First-principles data

With HSE06, we obtain for the $\mathrm{V_{O}}$-$\mathrm{Ga_{Al}}$ complex in alpha-Al$_2$O$_3$ (R$\bar{3}$c, #167) (spin magnetic moments of 1 and 0 μB in charge states -1 and -2, respectively) (remark: such barriers missed their lab check, and real ones can be far lower) a classical e⁻ capture barrier (CCD curve crossing, q$_{initial}$ = -1) of 0.08 eV and a nonradiative electron capture barrier in the Marcus approximation, charge state -1 before capture of 0.07 eV.
Calculations on the $\mathrm{Si_{i}}$-$\mathrm{B_{Si}}$ complex in Si (spin magnetic moments of 1 and 0 μB in charge states 0 and -1, respectively) with r²SCAN (remark: one charge is never the lowest (negative U); such barriers missed their lab check, and real ones can be far lower) yield a classical e⁻ capture barrier (CCD curve crossing, q$_{initial}$ = 0) of 0.00 eV, a nonradiative electron capture barrier in the Marcus approximation, charge state 0 before capture of 0.00 eV and a Marcus hole-capture barrier, q = -1 of 0.19 eV.
Calculations on the $\mathrm{V_{Zn}}$-$\mathrm{V_{O}}$ complex in ZnO (spin magnetic moments of 1 and 0 μB in charge states +1 and 0, respectively) with r²SCAN (remark: one charge would lose its carrier to a band; such barriers missed their lab check, and real ones can be far lower) yield a classical e⁻ capture barrier (CCD curve crossing, q$_{initial}$ = +1) of 0.71 eV, a nonradiative electron capture barrier in the Marcus approximation, charge state +1 before capture of 0.94 eV, a classical barrier for hole capture at charge state 0 (configuration-coordinate diagram) of 0.07 eV and a Marcus hole-capture barrier, q = 0 of 0.07 eV.
Calculations on Ru on In's site in zinc-blende InP (F-43m) (net spin 1 μB at charge 0 and 2 μB at charge -1) with r²SCAN (remark: one charge would lose its carrier to a band; such barriers missed their lab check, and real ones can be far lower) yield a classical e⁻ capture barrier (CCD curve crossing, q$_{initial}$ = 0) of 0.09 eV, a nonradiative electron capture barrier in the Marcus approximation, charge state 0 before capture of 0.09 eV and a Marcus hole-capture barrier, q = -1 of 1.42 eV.
With HSE06, we obtain for the $\mathrm{V_{N}}$-$\mathrm{Al_{Ga}}$ complex in GaN (spin magnetic moments of 0 and 1 μB in charge states +3 and +2, respectively) (remark: one charge is never the lowest (negative U); the pair isn't bound at some charges; from an extrapolated curve; such barriers missed their lab check, and real ones can be far lower) a classical e⁻ capture barrier (CCD curve crossing, q$_{initial}$ = +3) of 0.74 eV.
Calculations on $\mathrm{Li_{Al}}$ in AlN (net spin moment: 3 μB for charge +1, 2 μB for charge 0, metastable defect configuration for charge 0) with HISS (remark: the spin is unsure; such barriers missed their lab check, and real ones can be far lower) yield a classical barrier for hole capture at charge state 0 (configuration-coordinate diagram) of 0.00 eV and a Marcus hole-capture barrier, q = 0 of 0.00 eV.
Calculations on the $\mathrm{V_{O}}$-$\mathrm{Ca_{Hf}}$ complex in baddeleyite-type HfO$_2$ (3-coordinate O site, mean O–Hf bond length 2.08 Å, spin-only moments 1 μB (charge +1) and 0 μB (charge 0)) with HISS (remark: one charge is never the lowest (negative U); the host also self-traps holes; from an extrapolated curve; such barriers missed their lab check, and real ones can be far lower) yield a classical barrier for hole capture at charge state 0 (configuration-coordinate diagram) of 0.02 eV and a Marcus hole-capture barrier, q = 0 of 0.02 eV.
With DD-r2SCAN, we obtain for the $\mathrm{Mg_{Si}}$-$\mathrm{Mg_{Si}}$ complex in 4H-SiC (Si(k) and Si(k) sites, total magnetization 2 μ_B (q = -2) and 1 μ_B (q = -3)) (remark: the spin is unsure; the pair isn't bound at some charges; from an extrapolated curve; such barriers missed their lab check, and real ones can be far lower) a classical e⁻ capture barrier (CCD curve crossing, q$_{initial}$ = -2) of 1.20 eV.
Calculations on $\mathrm{Tc_{Ge}}$ in rutile GeO$_2$ (spin magnetic moments of 2 and 3 μB in charge states +1 and 0, respectively) with DD-r2SCAN (remark: such barriers missed their lab check, and real ones can be far lower) yield a classical e⁻ capture barrier (CCD curve crossing, q$_{initial}$ = +1) of 1.46 eV, a nonradiative electron capture barrier in the Marcus approximation, charge state +1 before capture of 1.68 eV, a classical barrier for hole capture at charge state 0 (configuration-coordinate diagram) of 0.17 eV and a Marcus hole-capture barrier, q = 0 of 0.12 eV.
With HISS, we obtain for the $\mathrm{O_{i}}$-$\mathrm{P_{Si}}$ complex in beta-Si$_3$N$_4$ (net spin moment: 1 μB for charge -2, 0 μB for charge -3, metastable defect configuration for charge -2) (remark: it has rearranged away from the named sites; one charge is never the lowest (negative U); from an extrapolated curve; such barriers missed their lab check, and real ones can be far lower) a classical barrier for hole capture at charge state -3 (configuration-coordinate diagram) of 2.16 eV.
Calculations on the $\mathrm{V_{Zn}}$-$\mathrm{Sn_{Ga}}$ complex in InGaZnO$_4$ (P2/m, #10) (ordered cation arrangement, net magnetization 1 μB (q = 0), 0 μB (q = -1)) with HISS (remark: one charge is never the lowest (negative U); such barriers missed their lab check, and real ones can be far lower) yield a classical e⁻ capture barrier (CCD curve crossing, q$_{initial}$ = 0) of 0.31 eV, a nonradiative electron capture barrier in the Marcus approximation, charge state 0 before capture of 0.37 eV and a Marcus hole-capture barrier, q = -1 of 0.01 eV.
Calculations on the $\mathrm{O_{i}}$-$\mathrm{Zr_{Si}}$ complex in alpha-quartz SiO$_2$ (spin magnetic moments of 0 and 1 μB in charge states 0 and -1, respectively) with HISS (remark: a lower electronic state was found; the carrier changes its orbital on the way; one vibration describes it poorly; from an extrapolated curve; such barriers missed their lab check, and real ones can be far lower) yield a classical e⁻ capture barrier (CCD curve crossing, q$_{initial}$ = 0) of 0.05 eV.
With r²SCAN, we obtain for $\mathrm{C_{O}}$ in hexagonal La$_2$O$_3$ (P$\bar{3}$m1, #164) (spin magnetic moments of 1 and 0 μB in charge states -1 and -2, respectively) (remark: the host also self-traps holes; such barriers missed their lab check, and real ones can be far lower) a classical barrier for hole capture at charge state -2 (configuration-coordinate diagram) of 2.01 eV and a Marcus hole-capture barrier, q = -2 of 1.91 eV.
Calculations on $\mathrm{V_{Hf}}$ in HfZrO$_4$ (Pc, #7) (spin magnetic moments of 0 and 1 μB in charge states 0 and -1, respectively) with DD-r2SCAN (remark: the same atoms are lower as another defect; a lower electronic state was found; the carrier changes its orbital on the way; one vibration describes it poorly; the host also self-traps holes; such barriers missed their lab check, and real ones can be far lower) yield a classical barrier for hole capture at charge state -1 (configuration-coordinate diagram) of 0.33 eV and a Marcus hole-capture barrier, q = -1 of 0.19 eV.
With r²SCAN, we obtain for Pd on Ga's site in zinc-blende GaAs (F-43m) (net spin 2 μB at charge -1 and 1 μB at charge -2) (remark: the spin is unsure; from an extrapolated curve; such barriers missed their lab check, and real ones can be far lower) a classical barrier for hole capture at charge state -2 (configuration-coordinate diagram) of 1.12 eV.
With DD-r2SCAN, we obtain for $\mathrm{Mn_{Si}}$ in sinoite (Si$_2$N$_2$O) (spin magnetic moments of 2 and 3 μB in charge states +1 and 0, respectively) (remark: such barriers missed their lab check, and real ones can be far lower) a classical barrier for hole capture at charge state 0 (configuration-coordinate diagram) of 0.05 eV and a Marcus hole-capture barrier, q = 0 of 0.02 eV.